r²SCAN+rVV10 with HSE06 band edges gives BaO2(001) on top of rhombohedral MoS2(0001) a valence band discontinuity ΔE_v (positive if higher in BaO2) of -0.26 eV and a conduction band discontinuity ΔE_c (positive if higher in BaO2) of 2.19 eV.

r²SCAN+rVV10 with HSE06 band edges predicts that Fdd2 Ag2O3(110) on F-43m AlAs(110) has a valence band discontinuity ΔE_v (positive if higher in Ag2O3) of -1.11 eV and a conduction band discontinuity ΔE_c (positive if higher in Ag2O3) of -1.39 eV.

r²SCAN+rVV10 with HSE06 band edges gives Ga2AsP(001) [zincblende (100)] on top of SrBi2Ta2O9(100) a valence band discontinuity ΔE_v (positive if higher in Ga2AsP) of 2.32 eV and a conduction band discontinuity ΔE_c (positive if higher in Ga2AsP) of 0.35 eV.

DFT-HSE06 gives I-42d CuInTe2(110) on P-4m2 InGaSb2(100) [zincblende (110)] (remark: not checked against measurements) a valence band discontinuity ΔE_v (positive if higher in CuInTe2) of -0.35 eV and a conduction band discontinuity ΔE_c (positive if higher in CuInTe2) of 0.37 eV.

r²SCAN+rVV10 with HSE06 band edges predicts that La2O2Se(01-11) on top of Ba3P14(10-1) has a valence band discontinuity ΔE_v (positive if higher in La2O2Se) of -0.25 eV and a conduction band discontinuity ΔE_c (positive if higher in La2O2Se) of 0.58 eV.

r²SCAN+rVV10 with HSE06 band edges gives RuSi(100) on top of SrTe(100) a valence band discontinuity ΔE_v (positive if higher in RuSi) of 0.47 eV and a conduction band discontinuity ΔE_c (positive if higher in RuSi) of -1.03 eV.

r²SCAN+rVV10 with HSE06 band edges gives RbYS2(0001) on top of RuAl2(001) a valence band discontinuity ΔE_v (positive if higher in RbYS2) of -0.59 eV and a conduction band discontinuity ΔE_c (positive if higher in RbYS2) of 2.04 eV.

r²SCAN+rVV10 with HSE06 band edges gives Ag2BaGeS4(001) on top of RbCaF3(100) a valence band discontinuity ΔE_v (positive if higher in Ag2BaGeS4) of 5.05 eV and a conduction band discontinuity ΔE_c (positive if higher in Ag2BaGeS4) of -2.04 eV.

r²SCAN+rVV10 with HSE06 band edges predicts that hexagonal MoTe2(0001) on top of BAs(111)B has a valence band discontinuity ΔE_v (positive if higher in MoTe2) of -0.28 eV and a conduction band discontinuity ΔE_c (positive if higher in MoTe2) of -0.83 eV.

r²SCAN+rVV10 with HSE06 band edges predicts that P-4m2 AlInP2(100) [zincblende (110)] on R-3m Ba3Nb2O8(01-15) has a valence band discontinuity ΔE_v (positive if higher in AlInP2) of 2.94 eV and a conduction band discontinuity ΔE_c (positive if higher in AlInP2) of -1.06 eV.

r²SCAN+rVV10 with HSE06 band edges predicts that GdGaO3(110) on top of ZnO2H2(101) (remark: 4f levels left out) has a valence band discontinuity ΔE_v (positive if higher in GdGaO3) of 0.48 eV and a conduction band discontinuity ΔE_c (positive if higher in GdGaO3) of 1.38 eV.

r²SCAN+rVV10 with HSE06 band edges gives NdAlO3(11-20) on top of rhombohedral GeTe(11-20) (remark: 4f levels left out) a valence band discontinuity ΔE_v (positive if higher in NdAlO3) of -3.66 eV and a conduction band discontinuity ΔE_c (positive if higher in NdAlO3) of 1.31 eV.

r²SCAN+rVV10 with HSE06 band edges predicts that F-43m AlP(111)A on R-3m RbHoS2(0001) (remark: 4f levels left out) has a valence band discontinuity ΔE_v (positive if higher in AlP) of -1.87 eV and a conduction band discontinuity ΔE_c (positive if higher in AlP) of -2.76 eV.

r²SCAN+rVV10 with HSE06 band edges gives Pn-3m SiC2N4(111) on P63/m AcBr3(10-10) a valence band discontinuity ΔE_v (positive if higher in SiC2N4) of 0.41 eV and a conduction band discontinuity ΔE_c (positive if higher in SiC2N4) of 1.04 eV.

r²SCAN+rVV10 with HSE06 band edges predicts that rhombohedral InSe(0001) on top of As2Te3(100) has a valence band discontinuity ΔE_v (positive if higher in InSe) of -0.71 eV and a conduction band discontinuity ΔE_c (positive if higher in InSe) of -0.25 eV.

r²SCAN+rVV10 with HSE06 band edges gives cubic CdSe(100) on top of PbF4(001) a valence band discontinuity ΔE_v (positive if higher in CdSe) of 3.11 eV and a conduction band discontinuity ΔE_c (positive if higher in CdSe) of 0.74 eV.

r²SCAN+rVV10 with HSE06 band edges gives P-4m2 InGaP2(100) [zincblende (110)] on Fm-3m Mg2Ge(111) a valence band discontinuity ΔE_v (positive if higher in InGaP2) of -0.58 eV and a conduction band discontinuity ΔE_c (positive if higher in InGaP2) of 0.78 eV.

r²SCAN+rVV10 with HSE06 band edges predicts that I4/mmm Cs2HgO2(001) on R-3m Ge4As2Te7(0001) has a valence band discontinuity ΔE_v (positive if higher in Cs2HgO2) of -0.45 eV and a conduction band discontinuity ΔE_c (positive if higher in Cs2HgO2) of 2.79 eV.

r²SCAN+rVV10 with HSE06 band edges predicts that BeSe(100) on top of ZnIn2Se4(100) has a valence band discontinuity ΔE_v (positive if higher in BeSe) of -0.11 eV and a conduction band discontinuity ΔE_c (positive if higher in BeSe) of 1.41 eV.

r²SCAN+rVV10 with HSE06 band edges predicts that InP(100) on top of MgSiAs2(001), coincidence cell 2 (remark: not checked against measurements) has a valence band discontinuity ΔE_v (positive if higher in InP) of -0.10 eV and a conduction band discontinuity ΔE_c (positive if higher in InP) of -0.48 eV.

r²SCAN+rVV10 with HSE06 band edges gives Pnma TlAgTe(101) on P21 HfZrO4(102) [ferroelectric hafnia (210)] a valence band discontinuity ΔE_v (positive if higher in TlAgTe) of 3.12 eV and a conduction band discontinuity ΔE_c (positive if higher in TlAgTe) of -1.72 eV.

r²SCAN+rVV10 with dielectric-dependent hybrid r²SCAN band edges gives F-43m AlP(110) on F-43m GaAs(110) a valence band discontinuity ΔE_v (positive if higher in AlP) of -1.31 eV.

r²SCAN+rVV10 with HSE06 band edges predicts that ZrSe2(0001) on top of Ag2SeO4(001) has a valence band discontinuity ΔE_v (positive if higher in ZrSe2) of 0.59 eV and a conduction band discontinuity ΔE_c (positive if higher in ZrSe2) of -0.60 eV.

r²SCAN+rVV10 with HSE06 band edges gives RbO(011) on top of NaHoS2(0001) (remark: 4f levels left out) a valence band discontinuity ΔE_v (positive if higher in RbO) of 0.97 eV and a conduction band discontinuity ΔE_c (positive if higher in RbO) of 1.36 eV.